DFT results

- baddeleyite (ZrO2), substitutional Re on the Zr site (ReZr), net spin 0 μB at charge +3 and 1 μB at charge +2: HISS (remark: the host also self-traps holes; such values missed their lab check) emission width at 0 K (hole capture at charge +2) 0.53 eV
- gaseous Cu(acac)(CNMe)⁺, cation of: (acetylacetonato)(methyl isocyanide)copper: ωB97M-V//ωB97X-D3(BJ) ground-state spin multiplicity 2
- GeH2-adsorbed hydroxylated α-Al2O3 (0001) surface, 15.3 bridging OH groups/nm², coverage 0.73 per nm², intact: HSE06-D3//r2SCAN+rVV10 (remark: not checked against measurements) adsorption energy (negative if bound) -1.67 eV
- amorphous SiO2 with 4.1 OH/nm², reaction [C6H14Si]H* + RuO4 → [C6H14Si]ORuO2(OH)* at a full inhibitor layer of butyl(dimethylamino)dimethylsilane (bound by SiMe2(nBu)(NMe2) + H* → SiC6H15* + C2H7N; 2.1 per nm²), 1.45 nm² cell: r2SCAN+rVV10 (remark: one patch of a glass that a learned potential made; the slab has a lower form) reacting H-O distance at the transition state 1.14 Å, reacting C-O distance at the transition state 2.62 Å, reacting C-H distance at the transition state 1.44 Å
- wurtzite GaN in P63mc, Ru on Ga's site, net spin 0 μB at charge +1 and 1 μB at charge 0: DD-r2SCAN mass-weighted displacement ΔQ between the charge states (+1/0) 1.49 amu^½ Å, largest displacement of an atom between the charge states (+1/0) 0.14 Å
- ZnGaInO4 in P2/m, monoclinic, Ga on the Zn site (GaZn), Ga and Zn ordered in rows, charge +1, atom: Ga with 5 O at 1.87 to 2.25 Å, part of the defect: PBEsol ΔSCF on r2SCAN geometries (remark: such values missed their lab check, which had only other elements) core-level Ga 2p binding-energy shift (relative to the perfect crystal) 0.60 eV
- wurtzite GaN doped with 8.33% Lu on the cation sites, (0001) film at -3% biaxial strain, one quasi-random Ga44Lu4N48 cell, lowest unconstrained path found for polarization reversal in 48 formula units: r2SCAN+rVV10 volume per cation site (at the transition state) 22.96 Å³, c/a ratio (at the transition state) 1.738, calculated band gap (at the transition state) 2.40 eV
- reaction Ta((CH3)3CNH)(NH)* → Ta((CH3)3CNH2)N* on N-terminated ε-TaN(10-11): optB88-vdW//rev-vdW-DF2 (remark: this method puts whole depositions too far uphill) reaction energy (each species adsorbed separately) 0.47 eV
- beta-Ga2O3 in C2/m, As on O's site, charge 0, spin 1/2, on the O site with 3 Ga at a mean 1.91 Å, about Cs symmetry, nucleus: O with 4 Ga at 1.84 to 2.19 Å, 2.94 Å from the atom with the most spin: HSE06 hybrid DFT (remark: this charge is never the stable one) isotropic ¹⁷O hyperfine coupling a -21.3 MHz, axial ¹⁷O hyperfine coupling b (A∥ = a + 2b) -4.48 MHz, quadrupole coupling eQVzz/h of ¹⁷O -2.35 MHz, field-gradient asymmetry η 0.13, net spin on the atom (in its Voronoi cell) 0.027 electrons, net s spin on the atom (in its PAW sphere) 0.003 electrons
- the reaction Al(Me-amd)(CH3)* → Al(CH3)* + Me-amd* on Al/Sc-terminated Al3Sc(111), Me-amd: N,N'-dimethylacetamidinate: harmonic transition-state theory on RPBE//rev-vdW-DF2 (remark: DFT didn't follow the whole path) log10 of the forward rate constant in s⁻¹ (200 °C) 6.7, log10 of the forward rate constant in s⁻¹ (300 °C) 7.6, log10 of the forward rate constant in s⁻¹ (400 °C) 8.2, log10 of the backward rate constant in s⁻¹ (300 °C, per site at unit coverages) 12.0
- pristine m-WO3(001), ordered monolayer of the sulfonic acid C8H18O3S (R-SO3H → RSO3* + H*, R = octyl, H* on a surface anion): rev-vdW-DF2 (remark: this kind of calculation missed its lab check; at one density or more, protons moved, so the layer isn't quite the equation's product) packing density with the lowest energy per molecule (out of 1.84 and 3.69) 3.69 molecules/nm²
- Ni2Si in Pnma, orthorhombic, H interstitial defect (H(i)), under 1 bar of H2, if no compound forms: PBEsol on rescaled r2SCAN geometries (remark: not checked against measurements) log10 of the solubility in H atoms per host atom (100 °C) -13.4, log10 of the solubility in H atoms per host atom (400 °C) -9.0, log10 of the solubility in H atoms per host atom (800 °C) -6.9
- amorphous ternary oxide containing indium and gallium in a mole ratio of 1 to 1, Ga atom (bonded to 4 O at 1.81 to 1.86 Å) (the lower in coupling of 2 such), defect-free, quenched sample 2: r2SCAN with semicore states (remark: such values missed their lab check; a learned potential made the glass) quadrupole coupling C_Q of ⁷¹Ga -14.7 MHz
- amorphous In-Zn oxide (In:Zn = 1:1), O atom (of a hydroxyl; neighbours Zn at 2.08 Å (which has 4 O), Zn at 2.08 Å (4 O), Zn at 2.23 Å (4 O); H at 0.971 Å; 0.97 Å from the defect) at interstitial H (charge +1; as a hydroxyl; nearest metals Zn at 2.5 Å, Zn at 2.6 Å, Zn at 2.6 Å, Zn at 2.7 Å and Zn at 2.7 Å): r2SCAN ΔSCF (remark: a learned potential made the glass; the structure isn't a minimum in HSE06; includes a lasting rearrangement of the glass; without the cell's charged background, about 0.2 eV higher per unit of positive charge) core-level O 1s binding-energy shift (relative to its element's mean in the defect-free film) 2.00 eV
- oxygen interstitial (O_i) in a-In-Ga-Zn-O with In:Ga:Zn = 2:1:3, at a site where it rests at charge 0 as a peroxide ion, with O bonded to Zn at 1.90 Å, Zn at 2.05 Å, and O bonded to Zn at 2.08 Å, Zn at 2.12 Å, In at 2.14 Å, Fermi level at the conduction band minimum, against ½O2: HSE06 (relaxed in HSE06) (remark: a learned potential made the glass; not checked against measurements, and a related check on crystals missed; one site in one model) formation energy (charge 0) 0.85 eV, formation energy (charge -1) 0.02 eV, formation energy (charge -2) -1.17 eV
- gaseous WCl5(NH2), name: amidopentachlorotungsten: ωB97M-V//ωB97X-D3(BJ) change in the cation's energy on relaxing from the neutral's geometry -0.99 eV, change in the anion's energy on relaxing from the neutral's geometry -0.28 eV
- amorphous Si3N4 surface with 4.3 NH2 and 4.3 NH groups per nm², C atom (in C4F5; bonded to 2 C and F; C-C 1.33 to 1.43 Å, C-F 1.37 Å) of reacted hexafluorobutadiene (split into C4F5 (on N) and F (on Si)), coverage 0.86 per nm²: HSE06 ΔSCF on r2SCAN+rVV10 geometries (remark: not checked against measurements; one small patch, and a learned potential made the glass; the surface is metastable, as it has a lower form; other products may be lower; less sure, as electrons probably drifted into a level that the hole pulls down) core-level C 1s binding-energy shift (relative to C bonded to 2 C and F in gaseous C4F6) -2.65 eV
- gaseous [B(SiMe3)3]2: PBE0-D3(BJ) (remark: a species has a lower, rearranged form) shortest B-Si distance (centre to ligand) 2.010 Å, longest B-Si distance (centre to ligand) 2.025 Å, intrinsic atomic orbital charge on the central B -0.65 e, Bader charge on the central B -1.72 e, distance between the two central atoms 4.518 Å
- amorphous In-Ga-Zn-O (In:Ga:Zn = 1:4:1), Ga atom (bonded to 6 O at 1.92 to 2.04 Å), defect-free, quenched sample 2: LAK on r2SCAN geometries (remark: such values missed their lab check; a learned potential made the glass) quadrupole coupling C_Q of ⁷¹Ga -6.5 MHz
- hydroxylated m-HfO2(-111) with terminal and bridging OH coverages of 2.3 and 2.3 nm⁻², surface Hf atom (bonded to 6 O, and to N of the adsorbate; 1.7 Å below the adsorbate-free surface's top heavy atom; one of 2 alike) beside intact adsorbed Hf(NEtMe)4, coverage 0.76 per nm²: PBEsol ΔSCF on r2SCAN+rVV10 geometries (remark: its lab check passed, but had no case like this; its calibration, in a metal, may not carry over; less sure for a transition metal in a compound) core-level Hf 4f7/2 binding energy (from the vacuum level of the adsorbate-free surface, calibrated to one measured line) 20.90 eV
- amorphous In-Ga-Zn-O (In:Ga:Zn = 5:1:3), In atom (neighbours O at 2.03, 2.07, 2.17, 2.23 and 2.25 Å; nearest metal In at 3.01 Å; 2.63 Å from the defect) at an O vacancy (charge +1; the missing O was bonded to 4 In; nearest metals In at 2.0 Å, In at 2.4 Å, In at 2.6 Å, In at 2.6 Å and Zn at 3.3 Å): HSE06 on r2SCAN geometries (remark: a learned potential made the glass; it may ionize in a larger cell) net s spin on the atom (in its PAW sphere) 0.004 electrons, net p spin on the atom (in its PAW sphere) 0.005 electrons, net d spin on the atom (in its PAW sphere) 0.005 electrons
- c-In2O3, substitutional Ga on the In site (GaIn), S6-symmetric In site, neutral, 1e20 defects/cm³: r2SCAN + T-matrix and Boltzmann transport (remark: this method missed its lab check) reduction of the lattice thermal conductivity at 300 K 2.9 %, added thermal resistivity at 300 K 2.2 m K/kW
- amorphous In-Ga-Zn-O (In:Ga:Zn = 1:3:2), O atom (bonded to 1 Ga and 3 Zn at 1.84 to 2.10 Å), defect-free, quenched sample 4: HSE06 on r2SCAN geometries (remark: such values missed their lab check; a learned potential made the glass) quadrupole coupling C_Q of ¹⁷O -1.86 MHz
- amorphous Ga-Zn oxide (Ga:Zn = 1:1), O atom (neighbours Ga at 1.90 Å (which has 4 O), Ga at 1.91 Å (3 O), Zn at 2.04 Å (4 O), Zn at 2.30 Å (5 O); 2.41 Å from the defect) at an O vacancy (charge +1; the missing O was bonded to 2 Ga and 1 Zn; nearest metals Ga at 1.6 Å, Zn at 2.6 Å, Ga at 2.7 Å, Ga at 3.1 Å and Zn at 3.2 Å): r2SCAN meta-GGA (remark: not checked against measurements; a learned potential made the glass; this form is never the stable one in HSE06) isotropic ¹⁷O hyperfine coupling -98.0 MHz, principal ¹⁷O hyperfine value (smallest in size) -88.0 MHz, principal ¹⁷O hyperfine value (middle in size) -88.0 MHz, principal ¹⁷O hyperfine value (largest in size) -119 MHz
- gas-phase dissociation ZnMe(OtBu)⁺ → ZnMe + OtBu⁺ (rearranged): ωB97M-V//ωB97X-D3(BJ) (remark: not checked against measurements) dissociation energy at 0 K 0.96 eV
- polar orthorhombic (Pca21) Hf0.5Zr0.5O2 with Sr on 3.12% of the cation sites and compensating vacancies on 1.56% of the O sites, stress-free, one quasi-random Zr16Hf15SrO63 cell, uniform polarization reversal with the polar and spacer layers swapping roles: r2SCAN+rVV10 (remark: not checked against measurements) switching barrier 56.9 meV per formula unit, energy of the reversed state relative to the start, with the dopants left in place 20.2 meV per formula unit, spontaneous polarization (half the charge switched along c) 48.9 μC/cm²
- a single Bi adatom on monolayer MoS2: r2SCAN+rVV10 (remark: this method missed its lab check on barriers) hopping diffusion barrier in the easiest direction 0.024 eV
- gaseous MnF2⁻, quintet, anion of: manganese difluoride: ωB97X-D3(BJ) Hirshfeld charge on the Mn atom -0.15 e, Hirshfeld charge on each F atom -0.43 e, Hirshfeld spin population on the Mn atom 3.89, Hirshfeld spin population on each F atom 0.06
- Si(111) with one Si-H bond per outermost atom, of which 5.2 per nm² are converted to Si-F, recoil ejection of F from the surface, kick along the outward normal to the F atom, which has 1 F-Si bond to the surface and is outermost, 1.15 nm² cell at 0 K, one trajectory after a recoil of 6.702 eV: r2SCAN molecular dynamics gain in potential energy (at 6.86 fs) 1.70 eV, gain in potential energy (at 15.21 fs) 3.43 eV, gain in potential energy (at 24.21 fs) 4.51 eV, gain in potential energy (at 37.71 fs) 5.33 eV, gain in potential energy (at 54.21 fs) 5.73 eV, gain in potential energy (at 72.21 fs) 5.83 eV
- NiSi(010) (clean surface, Pnma indexing, b = shortest axis), C atom (in C5CrO5; bonded to O and Cr, and to Ni of the surface) of reacted Cr(CO)6 (split into C5CrO5 (on Ni and Si) and CO (on Ni)), coverage 0.89 per nm²: PBEsol ΔSCF on r2SCAN+rVV10 geometries (remark: not checked against measurements; the thin slab distorts; the surface is metastable, as it has a lower form; other products may be lower) core-level C 1s binding-energy shift (relative to C bonded to O and Cr in gaseous Cr(CO)6, after adding the adsorbate-free surface's work function) -2.86 eV
- amorphous In-Ga-Zn-O (In:Ga:Zn = 4:2:3), Zn atom (neighbours O at 1.90, 2.00, 2.02 and 2.05 Å; nearest metal Zn at 2.91 Å; 2.43 Å from the defect) at interstitial H (charge +1; as a hydroxyl; nearest metals Zn at 2.3 Å, Zn at 2.4 Å, Zn at 2.8 Å, In at 2.9 Å and Zn at 2.9 Å): HSE06 on r2SCAN geometries (remark: such values missed their lab check; a learned potential made the glass) quadrupole coupling C_Q of ⁶⁷Zn 21.1 MHz, field-gradient asymmetry η 0.55
- tetragonal (P4mm) KNbO3(001) sandwiched between short-circuited Ir(001) electrodes, 17 cation planes thick, ending in KO, fcc Ir strained to fit the film, abrupt single-domain model, planes counted from the interface that the polarization points away from: r2SCAN+rVV10 (remark: not checked against measurements) density of states at the Fermi level in cation plane 7 4.6e-06 per eV per cation, density of states at the Fermi level in cation plane 8 5.1e-05 per eV per cation, density of states at the Fermi level in cation plane 9 1.3e-06 per eV per cation, density of states at the Fermi level in cation plane 10 0.00012 per eV per cation, density of states at the Fermi level in cation plane 11 5.9e-06 per eV per cation, density of states at the Fermi level in cation plane 12 0.00099 per eV per cation